Ta4CrMn (#38); DFT (r2SCAN); mean distance from Ta to its 8 nearest neighbours: 2.744 Å
MnTe2 (#63), neutral Te antisite on the Mn site (Te_Mn), 24-atom cell; rVV10; density of states within about 0.4 eV of the Fermi level: 0.407 states/eV per atom; spin polarisation near the Fermi level: 6.77 %; net spin moment of the cell: 3.263 μB; largest spin moment on one atom: 3.220 μB